With HSE06 on r2SCAN geometries, we obtain for a Zn atom (bonded to 3 O and 1 H; to 4 O without the defect; 1.78 Å from the defect) at an O vacancy with one H 3.8 Å away (charge -1; as H on metal; the missing O was bonded to 1 Ga and 2 Zn; the metals nearest to the vacant site are In at 1.6 Å, In at 1.8 Å, Zn at 1.9 Å, Zn at 3.5 Å and In at 3.6 Å) in a-In–Ga–Zn–O with cation ratio In:Ga:Zn = 5:1:3 (remark: such values missed their lab check; a learned potential made the glass; it may ionize in a larger cell; metals trap two of the electrons, and in HSE06 such forms are almost never as stable as charge +1) a QCC C_Q for Zn-67 of -26.5 MHz.
Calculations on a Zn atom (bonded to 4 O; 3.16 Å from the defect) at interstitial H (charge +1; as a hydroxyl; nearest metals Ga at 2.3 Å, Zn at 2.4 Å, Zn at 2.5 Å, Zn at 2.7 Å and Ga at 2.9 Å) in a-In–Ga–Zn–O with cation ratio In:Ga:Zn = 1:3:2 with r²SCAN (remark: such values missed their lab check; a learned potential made the glass; includes a lasting rearrangement of the glass) yield a QCC C_Q for Zn-67 of 26.6 MHz and a quadrupolar asymmetry parameter η$_Q$ of 0.56.
With HSE06 on r2SCAN geometries, we obtain for a Zn atom (bonded to 4 O; 3.97 Å from the defect) at interstitial H (charge -1; as H on metal; nearest metals In at 1.7 Å, Ga at 2.4 Å, Ga at 2.9 Å, In at 2.9 Å and In at 3.2 Å) in amorphous In-Ga-Zn oxide (In:Ga:Zn = 3:1:1) (remark: such values missed their lab check; a learned potential made the glass; usually not the lowest form at this charge; the sign means little, as η is near 1) a QCC C_Q for Zn-67 of 15.5 MHz.
Calculations on a Zn atom (neighbours O at 1.91, 1.98 and 2.08 Å; H at 1.63 Å; nearest metal Zn at 2.73 Å; 1.63 Å from the defect) at interstitial H (charge -1; as H on metal; nearest metals Zn at 1.6 Å, Zn at 1.7 Å, Zn at 2.0 Å, Zn at 2.7 Å and Zn at 3.4 Å) in amorphous GaZnO_x (Ga/Zn = 1/2) with HSE06 on r2SCAN geometries (remark: such values missed their lab check; a learned potential made the glass; usually not the lowest form at this charge) yield a QCC C_Q for Zn-67 of 25.6 MHz and a quadrupolar asymmetry parameter η$_Q$ of 0.82.
Calculations on a Zn atom (bonded to 4 O; 2.92 Å from the defect) at an O vacancy holding one H (charge -1; as H on metal; the missing O was bonded to 1 In, 1 Ga and 1 Zn; nearest metals Ga at 1.6 Å, Zn at 1.7 Å, In at 2.5 Å, Zn at 3.2 Å and Ga at 3.2 Å) in a-In–Ga–Zn–O with cation ratio In:Ga:Zn = 1:2:1 with LAK on r2SCAN geometries (remark: such values missed their lab check; a learned potential made the glass; metals trap two of the electrons, and in HSE06 such forms are almost never as stable as charge +1) yield a QCC C_Q for Zn-67 of -22.7 MHz.
Calculations on a Zn atom (bonded to 4 O; 3.35 Å from the defect) at an O vacancy with one H 5.5 Å away (charge +1; as H on metal; the missing O was bonded to 1 In and 2 Ga; the metals nearest to the vacant site are Ga at 1.8 Å, Ga at 2.1 Å, In at 2.3 Å, Ga at 2.8 Å and Ga at 3.3 Å) in a-In–Ga–Zn–O with cation ratio In:Ga:Zn = 2:3:1 with r²SCAN (remark: such values missed their lab check; a learned potential made the glass) yield a QCC C_Q for Zn-67 of -21.9 MHz and a quadrupolar asymmetry parameter η$_Q$ of 0.89.
Calculations on a Zn atom (bonded to 4 O; 3.26 Å from the defect) at an O vacancy (charge 0; the missing O was bonded to 4 Zn; nearest metals Zn at 1.5 Å, Zn at 1.8 Å, Zn at 1.9 Å, Zn at 2.5 Å and Zn at 3.3 Å) in amorphous Ga-Zn oxide (Ga:Zn = 1:5) with r²SCAN (remark: such values missed their lab check; a learned potential made the glass) yield a QCC C_Q for Zn-67 of -21.1 MHz and a quadrupolar asymmetry parameter η$_Q$ of 0.60.
With LAK on r2SCAN geometries, we obtain for a Zn atom (bonded to 4 O; 2.86 Å from the defect) at an O vacancy (charge +2; the missing O was bonded to 1 Ga and 2 Zn; nearest metals Zn at 2.3 Å, Zn at 2.4 Å, Zn at 2.9 Å, Ga at 3.0 Å and Ga at 3.1 Å) in a-In–Ga–Zn–O with cation ratio In:Ga:Zn = 1:3:6 (remark: such values missed their lab check; a learned potential made the glass; includes a lasting rearrangement of the glass) a QCC C_Q for Zn-67 of 30.6 MHz.
Calculations on a Zn atom (bonded to 4 O; 3.25 Å from the defect) at an O vacancy (charge 0; the missing O was bonded to 3 In and 1 Zn; nearest metals In at 2.2 Å, In at 2.3 Å, Zn at 2.4 Å, Zn at 3.2 Å and Zn at 3.2 Å) in a-In–Ga–Zn–O with cation ratio In:Ga:Zn = 2:1:3 with LAK on r2SCAN geometries (remark: such values missed their lab check; a learned potential made the glass; it may ionize in a larger cell; includes a lasting rearrangement of the glass; the sign means little, as η is near 1) yield a QCC C_Q for Zn-67 of 20.3 MHz.
With LAK on r2SCAN geometries, we obtain for a Zn atom (bonded to 4 O; 2.53 Å from the defect) at interstitial H (charge +1; as a hydroxyl; nearest metals Ga at 2.3 Å, Zn at 2.5 Å, Ga at 2.7 Å, In at 2.7 Å and Ga at 3.0 Å) in a-In–Ga–Zn–O with cation ratio In:Ga:Zn = 3:2:1 (remark: such values missed their lab check; a learned potential made the glass) a QCC C_Q for Zn-67 of 25.7 MHz.
With LAK on r2SCAN geometries, we obtain for a Zn atom (bonded to 5 O; to 4 O without the defect; 2.71 Å from the defect) at interstitial H (charge -1; as a hydroxyl; nearest metals Zn at 2.2 Å, Zn at 2.4 Å, Zn at 2.5 Å, Zn at 2.5 Å and Zn at 2.6 Å) in amorphous InZnO_x (In/Zn = 1/3) (remark: such values missed their lab check; a learned potential made the glass; it may ionize in a larger cell; metals trap two of the electrons, and in HSE06 such forms are almost never as stable as charge +1) a QCC C_Q for Zn-67 of 16.7 MHz.
Calculations on a Zn atom (bonded to 4 O at 1.89 to 2.24 Å) in amorphous InZnO_x (In/Zn = 1/5) (quenched structure 4, no defects) with LAK on r2SCAN geometries (remark: such values missed their lab check; a learned potential made the glass) yield a QCC C_Q for Zn-67 of 32.3 MHz.